{"formula": "Ag2PbSnSe4", "sg": "I-4, tetragonal", "case": "[110], [001] shear strain component = +2.25%", "xc": "DFT (PBE)", "mean distance to the nearest neighbour [Å]": 2.663, "shortest distance from Se to its first shell of neighbours [Å]": 2.588, "longest distance from Se to its first shell of neighbours [Å]": 2.997}